First-principles data

Within LC-ωPBE-D3(BJ)/SMD//B3LYP-D4, rupture of the Si-N bond of Si(NH2)2F-N(SiH3)2 (cluster model of silicon nitride) in aqueous solution by the anion HO2⁻ with its O-O bond kept (3 further explicit waters, etchant at 1 mol/L, associative path) (remark: this method missed its lab check; the change with temperature is unreliable; probably overstates the barrier, as another protonated group would leave first; ωB97M-V's Si-N barriers are far below those from measured etch rates) is found to have a log10 of the Eyring rate constant per bond (s⁻¹) at 80 °C and 1 M etchant of 1.1.
Within r2SCAN+rVV10, the etch step (*Ge)(*GeH)Ge(OH)2 + H2O(g) + H2O(g) → (*GeH)Ge(OH)3 + *GeH + H2O(g) (H2O breaking the Ge-Ge back bond, with a second H2O as the proton's relay; once the site has reacted with 1 H2O) on H-terminated Ge(110) (one H per surface Ge atom) (1.36 nm² cell) (remark: not checked against measurements) is found to have a co-adsorption energy of the two reactant molecules (negative if bound) of -1.05 eV, an energy of the separated products relative to the separated reactants of -0.41 eV, a reaction energy from separated reactants to adsorbed products of -0.68 eV and a desorption energy of the gas-phase product of 0.27 eV.
Within r2SCAN ΔSCF on HSE06 geometries, a Si atom (bonded to 3 C at 1.87 to 2.01 Å; 1.8 Å from the defect's centre; 3.5 Å into the 4H-SiC from the interface at the Si face (0001) of 4H-SiC) at a C vacancy (charge 0; 3.8 Å into the 4H-SiC from the interface at the Si face (0001) of 4H-SiC) in a stack of SiO2 on 4H-SiC(0001) and (000-1) (remark: atoms' shifts narrowly missed their lab check; one small model of the interface; the frozen core made Si's shifts 12% too large in test molecules) is found to have a ΔBE(Si 2p) vs. the interior average of defect-free 4H-SiC of -0.14 eV.
the bond-breaking step that turns adsorbed CH3C(CH3)CH3 into adsorbed CH3C(CH2)CH3 plus hydrogen adatom on Hf/N-terminated HfN(100) was studied in harmonic transition-state theory on optB88-vdW//rev-vdW-DF2 (remark: the same calculation in rev-vdW-DF2 missed its lab check on barriers), where its decadic logarithm of the forward rate coefficient in s⁻¹ at 200 °C equals 0.1, its decadic logarithm of the forward rate coefficient in s⁻¹ at 300 °C equals 2.4, its decadic logarithm of the forward rate coefficient in s⁻¹ at 400 °C equals 4.1 and its log10(k_rev/s⁻¹) at 300 °C, per site at unit coverages equals 2.3.
Within optB88-vdW//rev-vdW-DF2, the reaction RuH2(PF3)4* → RuH(PF3)4* + H* on Al-terminated RuAl(100) precovered with 4.3 C2H5 per nm² (1.61 nm² cell) (remark: the same calculation in rev-vdW-DF2 missed its lab check on clean surfaces' barriers; an adsorbed state may be short-lived; only a state on top of the layer, and a chemisorbed one may have been missed; the program warned about an electronic state) is found to have a transition-state energy relative to the adsorbed reactant of 1.21 eV.
Within RPBE//rev-vdW-DF2, the reaction Si2Cl6* → 2 SiCl3* on Si-terminated C54-TiSi2(111) precovered with 8.8 Si per nm² (1.36 nm² cell) (remark: not checked against measurements) is found to have a reaction energy at infinite separation of the adsorbed species of -0.96 eV.
Within HSE06, a Ga vacancy with added H near the interface of amorphous SiO2 on amorphous InGaZnO4 (model 2) (2.4 Å into the amorphous InGaZnO4 from interface 1) (remark: one site in one model; the defect moves or rebonds away from this site; includes a wider rearrangement of the stack; the carrier is trapped on other atoms nearby; its depth differs with its charge; not checked against measurements) is found to have an E_b(H) at constant q = -2 (vs. free H atom, E_b > 0 means bound) of 4.59 eV.
An O atom (bonded to 1 Ga and 2 Zn; 3.75 Å from the defect) at interstitial H (charge +1; as a hydroxyl; nearest metals Zn at 2.4 Å, Zn at 2.5 Å, Zn at 2.5 Å, Zn at 2.6 Å and Zn at 2.6 Å) in amorphous gallium zinc oxide with an atomic Ga:Zn ratio of 1:5 was studied in r2SCAN (remark: not checked against measurements; a learned potential made the glass; without the cell's charged background, about 0.2 eV higher per unit of positive charge; with the core hole its sign may differ), where its initial-state O 1s binding energy relative to the average for oxygen in the defect-free film equals -0.53 eV and its change in the atom's initial-state O 1s binding energy on introducing the defect equals 0.04 eV.
Within r2SCAN+rVV10, an isolated HF molecule on free-standing 1L h-BN with an 16-atom pyrene-type pore whose 10 rim atoms are each bonded to one H (the relaxed defect's two sides differ, and one is called the upper, at the transition state for passing through) is found to have a sheet distortion energy ΔE_dist of 0.04 eV and a net magnetic moment of 0.00 μ_B.
Within r2SCAN, Pmc21 MgZnO2 doped with 1.3×10^21 cm^-3 Si on Zn sites (6.25% substitution) (ordered alloy, periodic array of neutral dopants, at the undoped r2SCAN lattice, no spin-orbit coupling) (remark: the same calculation in HSE06 missed its lab check) is found to have a conductivity effective mass along a for the undoped host with rigid bands filled to the same electron concentration of 0.591 m_0, a Drude optical mass parallel to b for the undoped host bands rigidly filled with the same number of conduction electrons of 0.612 m_0 and a free-carrier optical mass for light polarised along c (rigid-band host, equal electron concentration) of 0.599 m_0.
Within ωB97M-V with measured sublimation enthalpies, the reaction CoCp2(g) + 10 H2O2(g) → Co(s) + 10 CO2(g) + 15 H2(g) (remark: this method missed its lab check) is found to have a 298 K reaction enthalpy of -29.42 eV.
The reaction Zn-O + H2 → Zn-H + H-O of one molecule with one Zn-O bond in amorphous-phase ZnSnO3 (at one 1.99 Å bond picked as typical, with the attacked Zn bonded to 4 O, and the leaving O to 4 Zn at angles of 90°, 109° and 113° to the bond) was studied in PBE0-D3(BJ) on r2SCAN+rVV10 geometries (remark: barely checked against measurements; a learned potential made the glass; other bonds change too; probably about 0.2 eV too low, to judge by coupled cluster on molecules; the search is unsure in glasses with a metal; reducing the cations instead may be far more favourable; a higher saddle may lie on the way), where its TS energy (relative to the isolated molecule and bare glass) equals 1.79 eV.
The C-F pair (interstitial C and F off-centre on a vacant Ir site) in Ir (space group Fm-3m) (108-site supercell, 3.89 Å apart, sharing no host neighbours, C beside 6 Ir, F beside 3 Ir) was studied in r2SCAN, where its off-center displacement of F equals 0.62 Å.
A loss peak (mostly the O-H stretch of OH bonded to Ga) in the infrared difference spectrum (after less before, reacting groups only, field normal to the surface, 20 cm-1 line width) of the step O-H* + WF6 → O-WF5* + HF on a-InGaZnO4 with 6.9 surface OH sites per nm² (1.2 nm² cell) was studied in r2SCAN+rVV10 (remark: not checked against measurements; one small patch, and a learned potential made the glass; the product may have lower forms), where its integrated IR intensity of a single line as high as the loss peak, per cell equals 7.9 km/mol.
the reaction H3PO4 + SiF3(OGa(OH)2(H2O)) → SiF3(OP(O)(OH)2) + Ga(OH)3(H2O) in aqueous solution (undissociated molecules at 1 mol/L in pure water, no explicit solvent) was studied in PBE0-D3(BJ)/SMD//B3LYP-D4 (remark: checked against only a few measurements), where its G(products) − G(reactants) at 25 °C equals 45.2 kJ/mol.
the homogeneous gas reaction in which AlH(CH3)Cl and AlH3 swap ligands to yield AlH2Cl and AlH2(CH3) was studied in ωB97X-D3(BJ), where its change in entropy from reactants to products at 298 K and 1 bar equals 8.1 J/(mol K) and its ZPE correction to ΔH_rxn equals 0.9 kJ/mol.
Within PBEsol, a foreign Co atom on the (111) crystal face of Pt (space group Fm-3m) (unreconstructed, with the B step (close-packed, with a triangular microfacet), on the vicinal (332) surface with terraces 12.8 Å wide, one Co per 8.3 Å of step, with Co as an adatom on the terrace, in an hcp hollow) is found to have a Δz above the unrelaxed top layer of the terrace of 1.73 Å and a minimum Co-Pt distance of 2.37 Å.
Within HSE06, La on Hf's site next to interstitial H in HfO2 (space group Pca21) (in its lowest form at each charge) (remark: not checked against measurements) is found to have a formation energy change ΔE_form of the defect in charge state 0 for a -1.5% hydrostatic change in cell volume of 314 meV, a formation energy change ΔE_form of the defect in charge state 0 for a +1.5% hydrostatic change in cell volume of -306 meV, a formation energy at -2% (001) biaxial strain relative to the unstrained crystal, q = 0 of 593 meV, a formation energy at +2% (001) biaxial strain relative to the unstrained crystal, q = 0 of -548 meV, a change in defect formation energy at -1% strain under uniaxial stress along [100], charge state 0 of 91 meV and a change in defect formation energy at +1% strain under uniaxial stress along [100], charge state 0 of -86 meV.
phosphorus in place of an tungsten atom in amorphous WSi2 (mean over sites) was studied in RPBE on r2SCAN geometries (remark: not checked against measurements; a learned potential made the glass; some hops differ from the host atom's; only 2 sites gave a value; sites were chosen for an easy hop of the host's atom), where its E_bind to an adjacent W vacancy (> 0 for attraction) equals 0.55 eV and its activation energy offset from tungsten self-diffusion by vacancy hopping (migration energy difference minus vacancy binding energy) equals -1.37 eV.
An O atom (bonded to 4 Zn; 3.04 Å from the defect) at an O vacancy holding one H (charge +1; as H on metal; the missing O was bonded to 4 Zn; nearest metals Zn at 1.9 Å, Zn at 2.0 Å, Zn at 2.2 Å, Zn at 2.3 Å and Zn at 2.7 Å) in amorphous In-Zn oxide (In:Zn = 1:5) was studied in r2SCAN (remark: such values missed their lab check; a learned potential made the glass), where its oxygen-17 quadrupolar coupling C_Q equals -3.63 MHz and its asymmetry parameter of the nuclear quadrupole interaction equals 0.59.
Within optB88-vdW//rev-vdW-DF2, SiH3SiH2SiH2 adsorbed on Ru/Si-terminated CsCl-type RuSi(110) precovered with 14.4 Si per nm² (0.97 nm² cell) (remark: the same calculation in rev-vdW-DF2 missed its lab check on clean surfaces; the surface itself rearranges; an adsorbate has partly split) is found to have a change in adsorption energy relative to the clean surface (positive = weaker binding) of 2.21 eV.
a Hf adatom on Rh(110) was studied in transition-state theory on RPBE with PBEsol's prefactor (remark: the same calculation in r2SCAN+rVV10 missed its lab check on barriers; the adatom is metastable, as it's lower once it enters or rearranges the surface; the prefactor is assumed, and may be tenfold off), where its rate per path of the adatom exchange mechanism with a surface-layer atom at 25 °C equals 460000 s⁻¹, its rate per path of the adatom exchange mechanism with a surface-layer atom at 100 °C equals 9e+06 s⁻¹, its rate per path of the adatom exchange mechanism with a surface-layer atom at 250 °C equals 2.6e+08 s⁻¹ and its rate per path of the adatom exchange mechanism with a surface-layer atom at 400 °C equals 1.7e+09 s⁻¹.
The point defect Ga_N in VN (space group P-6m2) (rich limits set by the pure elements or spontaneous vacancies, ignoring other compounds) was studied in PBEsol on r2SCAN geometries (remark: not checked against measurements), where its solution energy of Ga under V-rich conditions, relative to bulk Ga equals 6.15 eV and its solution energy of Ga under N-rich conditions, relative to bulk Ga equals 8.91 eV.
an added Ru atom in a-CaMgSi2O6 (Fermi level at mid-gap) was studied in r2SCAN (remark: not checked against measurements; a learned potential made the glass), where its thermodynamically stable charge state equals 2 e.
Within r2SCAN on r2SCAN+rVV10 geometries, the reaction Si-N + H2 → Si-H + H-N of one molecule with one Si-N bond in amorphous Si4O5N2 (at one 1.71 Å bond picked as typical, with the attacked Si bonded to 1 O and 3 N, and the leaving N to 3 Si at angles of 113° and 119° to the bond) (remark: barely checked against measurements; a learned potential made the glass; probably about 0.2 eV too low, to judge by coupled cluster on molecules; the attacked bond doesn't fully break) is found to have a TS energy (relative to the isolated molecule and bare glass) of 2.71 eV and an energy barrier relative to the most stable pre-reaction complex at the bond of 2.68 eV.
A vanadium atom occupying an Al lattice site in sapphire (Al2O3) (charge -1, spin 3/2, about C3 symmetry, nucleus: Al with 6 O at 1.80 to 2.00 Å, 3.23 Å from the atom with the most spin, mean of 3 alike) was studied in HSE06 (remark: the isotropic part lacks core polarization), where its smallest-magnitude principal component of A(²⁷Al) equals 2.90 MHz, its aluminum-27 A-tensor principal value ranked second by magnitude equals 3.10 MHz and its principal ²⁷Al hyperfine coupling of largest magnitude equals 4.82 MHz.
One impact of a neutral 50 eV Ar atom on Cu(111) without adsorbates (incident along the normal, on a line that passes 1.39 Å from Cu at the top and 1.43 Å from Cu at the top, slab at 0 K, at the moment of the greatest force on the projectile) was studied in PBEsol on r2SCAN geometries (remark: not checked against measurements; one trajectory, not a mean), where its potential energy relative to the slab at rest and the projectile at infinity equals 20.81 eV.
An O atom (neighbours Ga at 1.84 Å (which has 4 O), Ga at 1.93 Å (5 O), Zn at 2.02 Å (4 O); 2.47 Å from the defect) at an O vacancy with one H 2.4 Å away (charge -1; as H on metal; the missing O was bonded to 1 Ga and 2 Zn; the metals nearest to the vacant site are Ga at 1.4 Å, Zn at 1.6 Å, Zn at 1.7 Å, Ga at 3.3 Å and Ga at 3.4 Å) in amorphous gallium zinc oxide with an atomic Ga:Zn ratio of 1:1 was studied in LAK on r2SCAN geometries (remark: such values missed their lab check; a learned potential made the glass; metals trap two of the electrons), where its oxygen-17 quadrupolar coupling C_Q equals -4.52 MHz and its asymmetry parameter of the nuclear quadrupole interaction equals 0.63.
A nearest-neighbor P_Si–B_Si pair in quartz (SiO2) (space group P3_221) (net spin 1 μB at charge +1 and 0 μB at charge 0, in a metastable form at charge 0) was studied in DD-r2SCAN (remark: the carrier changes its orbital on the way; from an extrapolated curve; such barriers missed their lab check, and real ones can be far lower), where its classical hole capture barrier at charge 0 from the configuration coordinate diagram equals 0.14 eV.
the solution-phase equilibrium [Y(C4H5O6)(H2O)6]²⁺ ⇌ [Y(C4H4O6)(H2O)5]⁺ + H⁺ + H2O (solvent: water) (ligand, in any protonation state: L-tartrate) was studied in LC-ωPBE-D3(BJ)/SMD//B3LYP-D4 with no outer waters and a literature proton hydration energy (remark: the same calculation in ωB97M-V/SMD missed its lab check; the method's mean absolute error on like measurements is 4.1 log units), where its acid dissociation exponent at 25 °C equals 0.8.
A nearest-neighbor Ga_Si–B_Si pair in 4H-SiC (4H polytype, charge -1, spin 1/2, on the hexagonal site of Si and the hexagonal site of Si, about C1 symmetry, nucleus: Ga with 4 C at 1.98 to 2.15 Å, part of the defect, 2.15 Å from the atom with the most spin) was studied in r2SCAN on HSE06 geometries, where its e²qQ/h for ⁶⁹Ga equals 43.1 MHz and its net spin within the atom's Voronoi cell equals 0.056 electrons.
Within r2SCAN, an H atom (neighbours Ga at 1.58 Å (which has 3 O), Ga at 2.11 Å (4 O); nearest O at 2.52 and 2.59 Å) at an O vacancy holding one H (charge +1; as H on metal; the missing O was bonded to 2 Ga and 1 Zn; nearest metals Ga at 1.7 Å, Ga at 2.2 Å, Zn at 2.7 Å, Ga at 2.9 Å and Ga at 3.5 Å) in amorphous 1:4:1 indium-gallium-zinc oxide (remark: such values missed their lab check, which had only other elements; a learned potential made the glass) is found to have a ²H C_Q of 0.080 MHz and an asymmetry parameter of the nuclear quadrupole interaction of 0.09.